Simulation summary

When wurtzite AlN with Zn on 8.33% of the cation sites and Hf on 8.33% of the cation sites (stress-free, one quasi-random Al40Zn4Hf4N48 cell) is calculated with r2SCAN+rVV10, the mean Born effective charge of N (perpendicular to c) is -2.59 e and the mean Born effective charge of N (along c) is -2.79 e.